DFT results

## monoclinic Pd3PtAu [P21/c, No. 14]
r2SCAN results
magnetic moment: 0.27 μ_B/atom